Calculated properties

DFT (r2SCAN) run on fcc Ir Σ3(111)[1-10] symmetrical tilt grain boundary with Cu solute, 1 solute atom per 0.77 nm² (remark: this method missed its lab check) finished: solute segregation energy to the lowest-energy site from a substitutional site in bulk Ir (negative if bound) = -0.22 eV